Simulation summary

PBEsol+D3(BJ) predicts that BiAsSb2Se3Te3 (space group Pm) (remark: doubtful: it includes the strain energy of another functional's geometry) has an energy of mixing from Bi2Sb2Se3Te3 and As2Sb2Se3Te3 in the Cm structure of 9.509 meV/atom.